Simulation summary

Calculations on a N atom occupying a C lattice site adjacent to a vacancy on the Si sublattice in zinc blende carborundum (3C polytype, charge -1, spin 1, about C3v symmetry) with r2SCAN on HSE06 geometries yield a total spin population on the C atoms of 1.93 electrons, a total spin population on the N atoms of 0.00 electrons and a total spin population on the Si atoms of 0.07 electrons.